First-principles data

crystal & space group & functional & excess enthalpy over a mechanical mixture of P21/m TlSeO₂F and P21/m TlSO₂F [meV/atom] \\
\hline
Tl₂SeSO₄F₂ & Pm, no. 6 & hybrid DFT (HSE06) & 0.029 \\